DFT results

crystal  case  theory  remark  result
Ir(cyclo[C(CH2)CHCHCHCH]) adsorbate on O-covered Ir(211) at 3.7 O atoms per nm²  1.09 nm² cell  r2SCAN+rVV10//rev-vdW-DF2  the same calculation in rev-vdW-DF2 missed its lab check on clean surfaces  formation energy referenced to solid Ir and gas-phase CH4 and H2 5.38 eV
O interstitial near the amorphous HfO2/amorphous Al2O3 interface  3.1 Å into the amorphous HfO2 from interface 1, bonded to 2 Hf + 1 O at charge +2, bonded to 3 Hf at charge -2, Fermi level at the VBM of amorphous HfO2, against O2 molecules  r2SCAN  one site in one model; includes a wider rearrangement of the stack; not checked against measurements  formation energy for a defect charge of -2 1.78 eV
SiClN(CH3)2 on Co/Si-terminated CoSi2(110)  -  RPBE//rev-vdW-DF2  the same calculation in rev-vdW-DF2 missed its lab check  ΔE_f (references: CH4(g), NH3(g), SiH4(g), HCl(g), H2(g)) 1.26 eV
HCOO(ads) on Ru(10-15) with an initial EtCp coverage of 1.8 per nm²  1.69 nm² cell  r2SCAN+rVV10//rev-vdW-DF2  the same calculation in rev-vdW-DF2 missed its lab check on clean surfaces  reaction energy to form it from the gases H2O, CH4 and H2 0.00 eV
CHOH on Cp-precovered Rh(111) (1.3 Cp/nm²)  1.57 nm² cell  r2SCAN+rVV10//rev-vdW-DF2  the same calculation in rev-vdW-DF2 missed its lab check on clean surfaces; the slab's lower magnetic state isn't used  reaction energy to form it from the gases CH4, H2O and H2 1.28 eV
Au on Si's site near the interface of pseudomorphic Si0.75Ge0.25 on Si(001)  2.0 Å into the Si from interface 1, at a site bonded to 4 Si, Fermi level at the VBM of Si0.75Ge0.25, against fcc Au and Si  r2SCAN  one site in one model; not checked against measurements  formation energy for a defect charge of +2 2.03 eV; formation energy for a defect charge of +1 1.70 eV; formation energy for a defect charge of 0 1.65 eV; formation energy for a defect charge of -1 1.87 eV; formation energy for a defect charge of -2 2.54 eV
CHC on the Al-precovered (15.8 atoms nm⁻²), Al/Rh-terminated RhAl(110) surface  1.01 nm² cell  RPBE//rev-vdW-DF2  the same calculation in rev-vdW-DF2 missed its lab check on clean surfaces; the surface itself rearranges; an adsorbed state may be short-lived  ΔE_form (ref. CH4(g) and H2(g)) 4.20 eV; coverage-induced change in adsorption energy from the clean surface (positive if weaker) 0.44 eV
AlH3Cl adsorbed on Al/Cu-terminated θ-CuAl2(101)  -  r2SCAN+rVV10//rev-vdW-DF2  the same calculation in rev-vdW-DF2 missed its lab check; some starts fell apart, so it may be short-lived  formation energy referenced to solid Al and gas-phase HCl and H2 -1.78 eV
I-precovered Mo(110) (5.3 I per nm²) with adsorbed CH2CH2OH  1.12 nm² cell  RPBE//rev-vdW-DF2  the same calculation in rev-vdW-DF2 missed its lab check on clean surfaces  reaction energy to form it from the gases CH4, H2O and H2 3.21 eV; coverage-induced change in adsorption energy from the clean surface (positive if weaker) 1.02 eV
SiF2CH3(ads) on the mixed Si–Ti termination of C54-TiSi2(131) (unit cell edges a < b < c)  -  optB88-vdW//rev-vdW-DF2  the same calculation in rev-vdW-DF2 missed its lab check  formation energy with CH4(g), SiH4(g), HF(g) and H2(g) as reference species -3.77 eV